Simulation summary

compound & symmetry & method & result \\
\hline
Cu3NbTe2Se2 & Cmm2, No. 35 & r2SCAN+rVV10 & hole mass (along a) 0.38 m_e; hole mass (along c) 0.51 m_e; hole mass (along b) 0.81 m_e \\
C5H8LiNO4 & P212121 & r2SCAN+rVV10 & hole mass (along b) 2.0 m_e; hole mass (along a) 13 m_e; hole mass (along c) 27 m_e \\